Calculated properties

PBE0-D3(BJ)/SMD//B3LYP-D4 with no outer waters predicts that the binding of the C3H5O3⁻ anion to [Cu(H2O)6]²⁺ yielding [Cu(C3H5O3)(H2O)4]⁺ + 2 H2O in water (ligand, in any protonation state: L-lactate) (remark: the same calculation in ωB97M-V/SMD missed its lab check; the method's mean absolute error on like measurements is 8.8 log units) has a common logarithm of the equilibrium binding constant at 25 °C of 8.8.